Simulation summary

Calculations on a (111)-oriented surface of iron manganese germanide Fe₂MnGe [P4/mmm, tetragonal] (top layer Fe₂MnGe, then Fe₂MnGe) with DFT (r2SCAN) yield a tensile surface stress averaged over directions of 1.4 N/m.
Calculations on an antimony substitutional on selenium in rubidium selenide Rb₂Se₂ [P-62m, hexagonal] (Wyckoff position 4h (1/3, 2/3, 0.2)) with DD-RSH-CAM yield a transition level above valence band (+1/0) of 1.68 eV, a transition level below conduction band (+1/0) of 1.55 eV, a transition level above valence band (0/-1) of 2.46 eV and a transition level below conduction band (0/-1) of 0.77 eV.
Calculations on Tl₂CdGeTe₄(100) surface [I-42m, tetragonal] (top layer 2 Te, then Tl₂CdGe) with r2SCAN+rVV10 yield a surface energy of 0.32 J/m2.
Calculations on a nitrogen substitutional on sulfur in strontium sulfide SrS₃ [Aea2, orthorhombic] (8b site (0.14, 0.17, 0.64), under growth conditions most favorable to the defect) with r2SCAN+rVV10 with HSE06 band edges (remark: further charges may be stable) yield a formation energy with Fermi level at valence band top (charge 0) of 2.69 eV and a formation energy with Fermi level at valence band top (charge -1) of 3.73 eV.
With r2SCAN with HSE06 band edges, we obtain for an oxygen self-interstitial in zirconium titanium oxide Zr₅Ti₇O₂₄ [Pc, monoclinic] (at the chemical potential limit most favorable to the defect) a formation energy with Fermi level in mid gap of 2.26 eV.
With DFT (r2SCAN), we obtain for CuAs₂O₆(110) surface [C2/c, monoclinic] (top layer O (out of AsO), then As (out of AsO) and 2 O) an empty surface states below conduction bottom of 0.35 eV and a tensile surface stress averaged over directions of 1.3 N/m.
Calculations on Zr on Y's site in Sr2YAlTe5 [Cmc21] with r2SCAN+rVV10 with HSE06 band edges (remark: further charges may be stable) yield an emission width at 300 K (hole capture at charge 0) of 0.26 eV.
With hybrid DFT (HSE06), we obtain for a phosphorus substitutional on silicon paired with a nitrogen substitutional on oxygen in zircon-type HfSiO₄ (remark: N_O–P_Si(-4) has rearranged away from the named sites; some electrons of N_O–P_Si(-4) may be the host's own) a transition level above valence band (-2/-4) of 6.88 eV and a transition level below conduction band (-2/-4) of 0.36 eV.
Calculations on trigonal Te(11-20) surface (top layer 2 Te, then Te, from the bulk band edges) with hybrid DFT (HSE06) yield an electron affinity of 4.20 eV. Experimentally, Te (P3121) has an electron affinity of 4.6 eV.
Calculations on the (001) surface of Nd2HgO4 [C2/m] (ending in O over Hg) with DFT (r2SCAN) yield an outer atoms move out from slab middle (O) of -0.10 Å.
With r2SCAN+rVV10, we obtain for TcSbO₂F₈(010) surface [P2₁/c, monoclinic] (top layer O (out of SbOF₂), then F, Tc, half a layer of O₂F₂, 2 F, 2 F, SbF₂ (out of SbOF₂) and SbOF₂, from the bulk band edges) an electron affinity of 5.44 eV.
Calculations on a (11-20)-oriented surface of sodium uranium fluoride Na₂UF₆ [P-3, trigonal] (top layer half a layer of F, then half a layer of F and F, from the bulk band edges) with hybrid DFT (HSE06) yield an ionization energy of 7.10 eV.
Calculations on a scandium vacancy in barium scandium telluride BaSc₂Te₄ [Pnma, orthorhombic] (Wyckoff position 4c at (0.06, 0.25, 0.39)) with r2SCAN+rVV10 with HSE06 band edges (remark: further charges may be stable) yield a transition level above valence band (+1/-1) of 0.13 eV, a transition level below conduction band (+1/-1) of 0.91 eV, a transition level above valence band (-1/-2) of 0.27 eV, a transition level below conduction band (-1/-2) of 0.77 eV, a transition level above valence band (-2/-3) of 0.39 eV and a transition level below conduction band (-2/-3) of 0.65 eV.
Calculations on a random mixed crystal of GaₓIn₁₋ₓSb (x = 0.489) [F-43m, cubic] with r2SCAN+rVV10 yield a volume of 31.5 Å³/atom.
Calculations on a (101)-oriented surface of MnGaAl intermetallic [P4₂/mmc, tetragonal] (top layer half a layer of Mn, then 2 Al and, on the other side, top layer half a layer of Mn, then 2 Ga) with DFT (r2SCAN) yield a mean surface energy of 1.59 J/m² and a mean tensile surface stress averaged over directions of 0.3 N/m.
With r2SCAN with HSE06 band edges, we obtain for a chlorine substitutional on oxygen in Ga₂GeO₅ [Cmcm, orthorhombic] (at (0, 0.05, 0.62), Wyckoff 8f, defect E_form minimized over allowed chemical potentials) (remark: further charges may be stable) a formation energy with Fermi level at valence band top (charge +1) of -0.94 eV and a formation energy with Fermi level at valence band top (charge -1) of 8.28 eV.
With DFT (r2SCAN), we obtain for the (111) surface of ZnAl2Se4 [Fd-3m] (ending in half a plane of Al over Se) a surface energy of 0.39 J/m2.
Calculations on GaSnIBr₄ [C2/m, monoclinic] with r2SCAN+rVV10 yield a volume of 43.4 Å³/atom.
With DFT (r2SCAN), we obtain for the (001) surface of Y6Ag5Au [Cmmm] (ending in half a plane of Ag over 3 Y) a work function of 3.65 eV.
Calculations on a hydrogen interstitial in beryllium tin phosphide BeSnP₂ [I-42d, tetragonal] (at the chemical potential limit most favorable to the defect) with r2SCAN with HSE06 band edges yield a formation energy with Fermi level at valence band top (charge +1) of 0.93 eV, a formation energy with Fermi level at valence band top (charge 0) of 2.41 eV and a formation energy with Fermi level at valence band top (charge -1) of 3.24 eV.
Calculations on C₁₂H₆Br₂Cu₂FeN₈(100) surface [C2/c, monoclinic] (top layer Cu, then C, from the bulk band edges) with hybrid DFT (HSE06) yield an electron affinity of 3.50 eV.
Calculations on the (001) surface of Ca(H2PO4)2·H2O [P-1] (ending in H over H and O) with r2SCAN+rVV10 yield a surface energy of 0.41 J/m2.
With DD-RSH-CAM, we obtain for interstitial H in CdBeS2 [Pna21] a transition level above valence band (+1/-1) of 2.61 eV and a transition level below conduction band (+1/-1) of 1.53 eV.
Calculations on a nickel substitutional on zinc in ordered Cd₀.₅Zn₀.₅S [Pna2₁, orthorhombic] with r2SCAN with HSE06 band edges yield a unpaired electrons (charge +1) of 3, a unpaired electrons (charge 0) of 2 and a unpaired electrons (charge -1) of 1.